Simulation summary

HSE06 gives Au<sub>4</sub>NaKRb<sub>2</sub>Se<sub>2</sub>S<sub>2</sub> (Imm2) a calculated band-gap energy of 2.58 eV.
r²SCAN gives CdAlBiS (R3m) a C<sub>44</sub> of 17.89 GPa, an isotropic Poisson ratio (VRH) of 0.309, a longitudinal wave velocity of the polycrystalline aggregate of 3.751 km s⁻¹, a polycrystalline transverse sound velocity of 1.972 km s⁻¹ and a Debye temperature derived from elastic moduli of 214.5 K.
r²SCAN gives Ga<sub>2</sub>InP<sub>2</sub>As (I-4m2) (+3.6% biaxial strain in the (001) plane, other dimensions held) a nearest-neighbor distance averaged over all atoms of 2.486 Å, a shortest As–neighbor distance in the first coordination shell of 2.511 Å and a distance from arsenic to the furthest atom in its first coordination sphere of 2.511 Å.
PBEsol predicts that MgSc3Ag2 (P4/mmm) (on the lattice of MgSc3Pd2) (remark: without LO-TO splitting) has a highest phonon wavenumber at q = 0 (without LO–TO splitting) of 292 cm⁻¹.
Experimentally, CrSi2 (P6222) has a band gap of 0.3 eV (300 K). WC gives C40 CrSi<sub>2</sub> (P6<sub>2</sub>22) a calculated band-gap energy of 0.34 eV.
PET-MAD-S 1.6 (machine-learned potential) gives Nb<sub>2</sub>CN (Pmmn) a volume of 11.2 Å3/atom.
PBEsol gives WPtGe (P4/nmm) a formation enthalpy of -0.07 eV/atom.
LDA predicts that GaPt<sub>2</sub>Sc (P6<sub>3</sub>/mmc) has a calculated band-gap energy of 0.00 eV.
r²SCAN+D4 predicts that Ba6MgZnO8 (R32) has a one-third of the trace of the high-frequency dielectric tensor of 3.921, a long-wavelength refractive index n<sub>∞</sub> averaged over polarisation directions of 1.980 and a double refraction (n<sub>e</sub> − n<sub>o</sub>) of 0.011.
r²SCAN predicts that GaAl4N5 (R3m) has a calculated band-gap energy of 3.50 eV.
r²SCAN predicts that Ti2NbRuAl4 (Pmmm) has a formation enthalpy of -0.49 eV/atom.
In experiments on Se (phase not stated) at ambient pressure, the density is 4.8 g/cm³ (given as specific gravity). r²SCAN+D3(BJ) gives Se (C2/m) (at 2 GPa) an a-axis lattice constant of 11.04 Å, a b lattice parameter of 7.640 Å, a c lattice constant of 5.429 Å, a calculated density of 5.030 g/cm³, a nearest-neighbor distance averaged over all atoms of 2.154 Å and a shortest Se–neighbor distance in the first coordination shell of 2.152 Å.
PBEsol+DMFT gives monoclinic CoAs<sub>2</sub> a largest persistent d-electron local moment in the paramagnet of 0.000 μB and a highest instantaneous on-site magnetic moment of the d electrons of 1.349 μB.
HSE06 predicts that PdSc<sub>3</sub>N (I4/mcm) has a D(E) averaged from about 0.2 eV below to about 0.2 eV above E<sub>F</sub> of 0.721 states/eV per atom.
PBEsol gives ThHfI<sub>8</sub> (I-4m2) a formation enthalpy of -1.21 eV/atom.
r²SCAN gives Ga5AlN2P4 (P3m1) (-1.6% biaxial strain in the (11-20) plane) (remark: without LO-TO splitting) a highest phonon wavenumber at q = 0 (without LO–TO splitting) of 657 cm⁻¹.